Within PBE+D3(BJ), AlB5As6 (Amm2, no. 38) (pressure: 2 GPa) (remark: doubtful) is found to have a D(E) averaged from about 0.4 eV below to about 0.4 eV above EF of 0.097 states/eV per atom. Within r²SCAN+rVV10, RuCoNi2Si8 (P2/m, no. 10) (ε_biax = -4.5% in the (001) plane) is found to have a D(E) averaged from about 0.4 eV below to about 0.4 eV above EF of 0.263 states/eV per atom. Within DFT (PBE), InCu3O2 (Pmma) is found to have a D(E) averaged from about 0.4 eV below to about 0.4 eV above EF of 0.156 states/eV per atom. CaMg14Nb (P-6m2) (+1.6% biaxial strain in the (0001) plane, other dimensions held) was studied in DFT (PBEsol), where its D(E) averaged from about 0.4 eV below to about 0.4 eV above EF equals 0.620 states/eV per atom, its strain energy per atom equals 3.513 meV/atom and its ⟨σ∥⟩ (tension positive) equals 1.487 GPa.